DFT results

Al-terminated Ni2Al3(10-11) with an adlayer of F atoms, slab cell with a surface area of 1.21 nm² by rev-vdW-DF2 (remark: not checked against measurements) => mean formation energy per adsorbate (0.8 per nm², against F2(g)) -4.81 eV, mean formation energy per adsorbate (4.1 per nm², against F2(g)) -4.71 eV